compound	case	method	remark	log10 of the reactive uptake coefficient at 300 °C, excluding site blocking by the layer
elementary step N₂O* → N₂* + O* on Cl-covered Mo(110) with 8.9 preadsorbed Cl atoms per nm²	cell cross-section 1.12 nm^2	harmonic transition-state theory on rev-vdW-DF2	this method missed its lab check on clean surfaces' barriers; the barrier may be far too high, as the path may not begin at the reactant's lowest pose; the layer rearranges into a higher form than its reference, and a lower one may exist	0.0
the reaction BH3* → BH2* + H* on Ir(111) precovered with 1.9 hfac per nm²	1.61 nm² cell, hfac: hexafluoroacetylacetonate	harmonic transition-state theory on r2SCAN+rVV10//rev-vdW-DF2	the same calculation in rev-vdW-DF2 missed its lab check on clean surfaces' barriers; any barrier to entering the layer is left out; no saddle was found on the path	0.0
splitting of surface-bound HI into hydrogen and iodine adatoms on the (0001) face of ruthenium already carrying 6.9 CH₃ per square nanometer	cell cross-section 1.02 nm^2	harmonic transition-state theory on r2SCAN+rVV10//rev-vdW-DF2	the same calculation in rev-vdW-DF2 missed its lab check on clean surfaces' barriers; the saddle has no imaginary mode on a rigid slab; any barrier to entering the layer is left out; the saddle is mainly another motion than the bond's breaking	-3.0
reaction AlH3(N(CH3)3)* → AlH2(N(CH3)3)* + H* on Rh(111) precovered with 1.9 acac per nm²	1.57 nm² cell, acac: acetylacetonate	harmonic transition-state theory on r2SCAN+rVV10//rev-vdW-DF2	the same calculation in rev-vdW-DF2 missed its lab check on clean surfaces' barriers; the slab's lower magnetic state isn't used; may be too fast, as any rise to the separated fragments isn't counted	0.0